DFT (PBEsol) predicts that B2 Ba1 O3 S3 Zr1 in P1, No. 1 has a Hill shear modulus of 27.44 GPa, an E$_{Hill}$ of 70.93 GPa, a Hill-averaged Poisson ratio of 0.292, an isotropic aggregate V$_{P}$ of 4.974 km s⁻¹ and a v$_{t}$ (polycrystal) of 2.695 km s⁻¹.

TASK predicts that Cd2Zn3Se4Te in R3m has a theoretical E$_{g}$ (direct) of 1.157 eV.

r2SCAN+D3(BJ) gives OsHBr6 in C2/m (at 4 GPa) a net spin moment of 0.00 μB/atom.

PET-MAD-S 1.6+D3(BJ) (machine-learned potential) predicts that Br6 Na2 Pt1 in R-3, No. 148 has a Hill shear modulus of 9.88 GPa, an E$_{Hill}$ of 25.30 GPa, a stiffness matrix element C11 of 36.28 GPa, a stiffness matrix element C12 of 13.64 GPa, a stiffness matrix element C13 of 12.41 GPa and a stiffness matrix element C33 of 25.59 GPa.

AM05 predicts that Al2 Ga1 In3 N6 in P3m1, No. 156 (under biaxial strain of +1.2% in the (0001) plane) has a mean atomic volume of 13.3 Å³ per atom.

DFT-LDA gives Pb5 S2 Se2 Te1 in R3m, No. 160 (under uniaxial strain of -1% in the [0001] direction) a theoretical E$_{g}$ (direct) of 0.434 eV.

HSE06 hybrid DFT predicts that Ca1 F6 Mg1 Rb2 in Fm-3m, No. 225 has a formation enthalpy of -3.48 eV per atom.

MS1 gives Au1 Pt1 Sc1 Zn1 in F-43m, No. 216 a mean atomic volume of 16.4 Å³ per atom.

DFT (PBEsol) gives Ni2 Ru1 W1 in I4/mmm, No. 139 (remark: without LO-TO splitting) a highest-frequency Γ mode without LO–TO splitting of 245 cm⁻¹.

HSE12s predicts that Co1 Pd2 Ru1 Si2 in P-4m2, No. 115 (remark: doubtful) has a mean atomic volume of 13.7 Å³ per atom.

DFT (PBEsol) gives Al4 Si1 Sn1 Te2 in I-4, No. 82 (at the lattice parameters of Al$_{4}$SnSiSe$_{2}$) (remark: without LO-TO splitting) a highest-frequency Γ mode without LO–TO splitting of 486 cm⁻¹.

PET-MAD-S 1.6 (machine-learned potential) predicts that Fr4ZnSb2 in R-3m has a formation enthalpy of -0.51 eV per atom.